[MACE-MPA-0 (machine-learned potential)] SnZnSc2O6 [R3]: bulk elastic modulus = 143 GPa
[optPBE-vdW] ZnAlAsO [Pca21]: volume = 17.3 Å3/atom